Simulation summary

LDA gives a (001)-oriented TiCo₄Ge₆ surface in #121 (film thickness 12.7 Å) an electronic density of states near the Fermi level (within about 0.2 eV) of 0.620 states/eV per atom.
MS2 predicts that neutral V(Sn) (next to 4 Si) in SnSi₄C in #8 (36-atom supercell, referenced to the pure elements) (remark: doubtful: it includes the strain energy of another functional's geometry) has an E_f of 1.19 eV.